Computed values

BaCo3V2O8(OH)2 in R-3m by r2SCAN+U -> B/G ratio 2.57, longitudinal acoustic velocity 5.70 km/s, transverse speed of sound 2.89 km/s, average acoustic velocity 3.24 km/s, T_Debye 423 K, lower limit of lattice thermal conductivity 1.2 W/(m K)
Y2Fe2C3 in C2/m by DFT (r2SCAN) (remark: metallic, and in good metals electrons carry most of the heat) -> B/G ratio 1.54, longitudinal acoustic velocity 6.17 km/s, transverse speed of sound 3.64 km/s, average acoustic velocity 4.03 km/s, T_Debye 519 K, lower limit of lattice thermal conductivity 1.4 W/(m K)
SrNi2Ga2 in Fddd by DFT (r2SCAN) (remark: metallic, and in good metals electrons carry most of the heat) -> B/G ratio 5.62, longitudinal acoustic velocity 3.88 km/s, transverse speed of sound 1.47 km/s, average acoustic velocity 1.67 km/s, T_Debye 187 K, lower limit of lattice thermal conductivity 0.54 W/(m K)
BaAs2 in Pc by r2SCAN+rVV10 -> B/G ratio 1.82, longitudinal acoustic velocity 3.50 km/s, transverse speed of sound 1.97 km/s, average acoustic velocity 2.19 km/s, T_Debye 211 K, lower limit of lattice thermal conductivity 0.43 W/(m K)
Mg4IrZn in I4/mcm by DFT (r2SCAN) (remark: metallic, and in good metals electrons carry most of the heat) -> B/G ratio 2.77, longitudinal acoustic velocity 4.33 km/s, transverse speed of sound 2.14 km/s, average acoustic velocity 2.40 km/s, T_Debye 267 K, lower limit of lattice thermal conductivity 0.67 W/(m K)
C14 HoMg2 by DFT (r2SCAN) (remark: metallic, and in good metals electrons carry most of the heat) -> B/G ratio 1.74, longitudinal acoustic velocity 4.17 km/s, transverse speed of sound 2.38 km/s, average acoustic velocity 2.65 km/s, T_Debye 268 K, lower limit of lattice thermal conductivity 0.57 W/(m K)
EuCl2 in Pnma by r2SCAN+rVV10 -> B/G ratio 2.41, longitudinal acoustic velocity 3.61 km/s, transverse speed of sound 1.87 km/s, average acoustic velocity 2.09 km/s, T_Debye 214 K, lower limit of lattice thermal conductivity 0.48 W/(m K)
La2Mo2Si2C in C2/m by DFT (r2SCAN) (remark: metallic, and in good metals electrons carry most of the heat) -> B/G ratio 1.85, longitudinal acoustic velocity 5.45 km/s, transverse speed of sound 3.06 km/s, average acoustic velocity 3.40 km/s, T_Debye 376 K, lower limit of lattice thermal conductivity 0.89 W/(m K)
Ca2MgGaN in P4/mmm by DFT (r2SCAN) (remark: metallic, and in good metals electrons carry most of the heat) -> B/G ratio 1.40, longitudinal acoustic velocity 6.20 km/s, transverse speed of sound 3.75 km/s, average acoustic velocity 4.15 km/s, T_Debye 453 K, lower limit of lattice thermal conductivity 1.0 W/(m K)
Ba3ScSb3 in P21/c by r2SCAN+rVV10 -> B/G ratio 2.07, longitudinal acoustic velocity 3.24 km/s, transverse speed of sound 1.75 km/s, average acoustic velocity 1.96 km/s, T_Debye 170 K, lower limit of lattice thermal conductivity 0.32 W/(m K)
LiGdPtSn in F-43m by DFT (r2SCAN) -> B/G ratio 1.91, longitudinal acoustic velocity 4.04 km/s, transverse speed of sound 2.24 km/s, average acoustic velocity 2.50 km/s, T_Debye 278 K, lower limit of lattice thermal conductivity 0.66 W/(m K)
sodium hexathiohypodiphosphate in C2/m by DFT (r2SCAN) -> B/G ratio 1.66, longitudinal acoustic velocity 4.49 km/s, transverse speed of sound 2.59 km/s, average acoustic velocity 2.88 km/s, T_Debye 303 K, lower limit of lattice thermal conductivity 0.67 W/(m K)
C16H8S3 in Pmn21 by r2SCAN+rVV10 -> B/G ratio 2.17, longitudinal acoustic velocity 3.67 km/s, transverse speed of sound 1.96 km/s, average acoustic velocity 2.19 km/s, T_Debye 293 K, lower limit of lattice thermal conductivity 0.85 W/(m K)
Ba2ZnAl4Si3 in P-4m2 by DFT (r2SCAN) (remark: metallic, and in good metals electrons carry most of the heat) -> B/G ratio 1.53, longitudinal acoustic velocity 5.28 km/s, transverse speed of sound 3.12 km/s, average acoustic velocity 3.46 km/s, T_Debye 369 K, lower limit of lattice thermal conductivity 0.82 W/(m K)
chromium phosphate in Pnma by r2SCAN+U -> B/G ratio 1.27, longitudinal acoustic velocity 6.96 km/s, transverse speed of sound 4.31 km/s, average acoustic velocity 4.75 km/s, T_Debye 642 K, lower limit of lattice thermal conductivity 1.8 W/(m K)
ScMgNi2 in Fm-3m by DFT (r2SCAN) (remark: metallic, and in good metals electrons carry most of the heat) -> B/G ratio 2.65, longitudinal acoustic velocity 5.53 km/s, transverse speed of sound 2.77 km/s, average acoustic velocity 3.11 km/s, T_Debye 378 K, lower limit of lattice thermal conductivity 1.0 W/(m K)